Simulation summary

With DFT (LDA), we obtain for the (110) intermetallic Fe<sub>4</sub>Co<sub>5</sub> surface in I4/mmm (thickness t = 11.9 Å) (remark: doubtful: it includes the strain energy of another functional's geometry) a specific surface energy of 2.92 J/m^2.